Simulation summary

Formula; Symmetry; Case; Method; Lowest optical phonon at the zone centre (negative if imaginary) [cm⁻¹]; Mean electronic relative permittivity; Long-wavelength refractive index (mean over directions); Birefringence (extraordinary less ordinary index)
Na3TeF; Pm-3m, cubic; +1.2% axial strain in the [111] direction; DFT-r2SCAN; 106.6; 3.697; 1.923; 0.009